First-principles data

EAM (force field) run on hexagonal intermetallic TaNi5 (P-62m, No. 189) finished: GH = 76.84 GPa, VRH-averaged elastic modulus E = 203.1 GPa, C11 = 315.9 GPa, C12 = 157.7 GPa, C13 = 119.7 GPa, C33 = 287.2 GPa
PET-MAD-S 1.6 (machine-learned potential) run on rhombohedral barium magnesium fluoride (BaMgF2) (R-3m, No. 166) finished: GH = 17.33 GPa, VRH-averaged elastic modulus E = 46.51 GPa, C11 = 68.98 GPa, C12 = 40.23 GPa, C13 = 37.46 GPa, C33 = 72.88 GPa
DFT-r2SCAN run on cubic K2SiH6 (Fm-3m, No. 225) finished: GH = 12.94 GPa, VRH-averaged elastic modulus E = 32.25 GPa, C11 = 36.84 GPa, C12 = 13.34 GPa, C44 = 13.80 GPa
SevenNet-l3i5 (machine-learned potential) run on orthorhombic BeSiSb2 (Amm2, No. 38) finished: GH = 22.90 GPa, VRH-averaged elastic modulus E = 61.01 GPa, maximum zone-centre phonon frequency ω_max of the modelled cell = 495.1 cm⁻¹, energy relative to the ordered I-42d structure = 47.09 meV per atom, isotropic Poisson ratio (VRH) = 0.332, vL (polycrystal) = 4.400 km s⁻¹
SevenNet-0 (machine-learned potential) run on orthorhombic Ba4SrCdN2Bi2 (Cmmm, No. 65) finished: GH = 18.53 GPa, VRH-averaged elastic modulus E = 48.23 GPa, isotropic Poisson ratio (VRH) = 0.301, vL (polycrystal) = 3.236 km s⁻¹, transverse acoustic velocity vT in polycrystalline form = 1.725 km s⁻¹, elastic Debye temperature θD = 181.0 K
PET-OMat-S (machine-learned potential) run on hexagonal titanium iridium germanide (TiIrGe) (P-6m2, No. 187) finished: GH = 66.14 GPa, VRH-averaged elastic modulus E = 177.1 GPa, C11 = 335.8 GPa, C12 = 212.6 GPa, C13 = 76.94 GPa, C33 = 283.9 GPa
DFT-r2SCAN run on monoclinic Sn3STe2 (C2/m, No. 12), lattice parameters set to Ge3STe2 values finished: GH = 29.16 GPa, VRH-averaged elastic modulus E = 77.04 GPa, isotropic Poisson ratio (VRH) = 0.321, vL (polycrystal) = 4.019 km s⁻¹, transverse acoustic velocity vT in polycrystalline form = 2.063 km s⁻¹, elastic Debye temperature θD = 232.2 K
optB88-vdW run on 1T-HfSe2 (P-3m1) finished: GH = 22.82 GPa, VRH-averaged elastic modulus E = 56.21 GPa, C11 = 119.4 GPa, C12 = 24.86 GPa, C13 = 9.91 GPa
PET-MAD-S 1.6 (machine-learned potential) run on In3AlP2Sb2 (Amm2) finished: GH = 26.27 GPa, VRH-averaged elastic modulus E = 67.93 GPa, maximum zone-centre phonon frequency ω_max of the modelled cell = 347.4 cm⁻¹, energy relative to the ordered Fmm2 structure = 4.695 meV per atom, isotropic Poisson ratio (VRH) = 0.293, Vickers hardness (empirical model) = 3.967 GPa
PET-OMat-S (machine-learned potential) run on orthorhombic barium calcium zinc phosphide (BaCaZnP2) (Cmc2_1, No. 36) finished: GH = 31.06 GPa, VRH-averaged elastic modulus E = 76.51 GPa, isotropic Poisson ratio (VRH) = 0.232, vL (polycrystal) = 4.717 km s⁻¹, transverse acoustic velocity vT in polycrystalline form = 2.787 km s⁻¹, elastic Debye temperature θD = 313.1 K
PET-MAD-S 1.6 (machine-learned potential) run on hexagonal K4Na2SbBi (P-6m2, No. 187) finished: GH = 9.93 GPa, VRH-averaged elastic modulus E = 23.83 GPa, C11 = 29.86 GPa, C12 = 7.13 GPa, C13 = 5.76 GPa, C33 = 23.20 GPa
MACE-MPA-0+D3(BJ) (machine-learned potential) run on RbLiTeBr4Cl2 (C2) finished: GH = 4.49 GPa, VRH-averaged elastic modulus E = 12.10 GPa, isotropic Poisson ratio (VRH) = 0.348, vL (polycrystal) = 2.393 km s⁻¹, transverse acoustic velocity vT in polycrystalline form = 1.157 km s⁻¹, elastic Debye temperature θD = 120.0 K